Compound & System & Functional & Remark & Defect concentration for a 10% reduction in lattice thermal conductivity at room temperature [per cm³] & Defect concentration for a 50% reduction in lattice thermal conductivity at room temperature [per cm³] \\
\hline
zinc-blende AsIn & As vacancy, charge +1, no free-carrier scattering & r2SCAN + T-matrix and Boltzmann transport & this method missed its lab check on dopants that give free carriers; the defect's scattering is probably a little low; the host's gap nearly or wholly closes in this functional; a lower structure may have been missed; this charge state may not be the stable one & 1.5e+18 & 3e+19 \\